Simulation summary

an O vacancy with added N near the interface of monoclinic HfO2(001) on amorphous SiO2, 0.6 Å into the amorphous SiO2 from interface 1 by TASK (remark: one site in one model; includes a wider rearrangement of the stack; its depth differs with its charge; the same calculation in HSE06 missed its lab check) -> CTL (+3/+2) relative to the m-HfO$_{2}$ VBM 0.91 eV